Computed values

C$_{10}$H$_8$Cl$_3$N$_3$OS (P$\bar{1}$) by r²SCAN+rVV10 → B$_0$ 13 GPa
ZnAl (R-3m) by r2SCAN → ε′(633 nm) -23, ε″(633 nm) 32
Ba2CuAg (R3m) by r²SCAN+rVV10 → second-order elastic constant C$_{11}$ 40.9 GPa, second-order elastic constant C$_{12}$ 17.4 GPa, second-order elastic constant C$_{13}$ 8.8 GPa, second-order elastic constant C$_{33}$ 23.8 GPa, second-order elastic constant C$_{44}$ 4.3 GPa, second-order elastic constant C$_{14}$ 1.8 GPa
C2 Ga1 Sn1 Zr4 (P$\bar{6}$m2) by r2SCAN → density of states at the Fermi energy including spin-orbit interaction 0.27 per eV per atom
CaInBi (Cmcm) by r²SCAN+rVV10 → In quadrupolar coupling magnitude 289 MHz, highest nuclear quadrupole resonance frequency of indium 45.7 MHz, V$_{zz}$ at the Bi nucleus -40.3 ×10²¹ V/m², Bi-site field-gradient asymmetry parameter 0.07, Bi quadrupolar coupling magnitude 411 MHz, highest nuclear quadrupole resonance frequency of bismuth 68.5 MHz
V(PO4)F (C2/c) by GW (G₀W₀@r²SCAN) → calculated lowest direct bandgap 2.22 eV, calculated fundamental gap including spin–orbit effects 2.22 eV, energy separation between the spin-up and spin-down valence band maxima 1.79 eV, magnitude of the conduction-band-edge exchange splitting 0.69 eV, quasiparticle weight at the valence band maximum 0.66, Z$_{CBM}$ 0.67
Bi1 In2 Mn1 Se6 (C2/c) by HSE06 → calculated spin-resolved band gap (one channel) 2.10 eV
BaTa3Se6 (P63/mcm) by r²SCAN+rVV10 → Ba 5d partial density of states at the Fermi level per eV per Ba atom 0.15, Ta 5d partial density of states at the Fermi level per eV per Ta atom 1.00, Se 4p partial density of states at the Fermi level per eV per Se atom 0.093